Formula	Space group	Case	Method	Result
F6 Hf1 Sr1	Fm3̄m, cubic	-	GGA-PBEsol	average electron effective mass 0.65 m_e
ordered Si₀.₅Ge₀.₅	P3m1, trigonal	at 4.5 GPa	HSE	calculated direct band gap 1.502 eV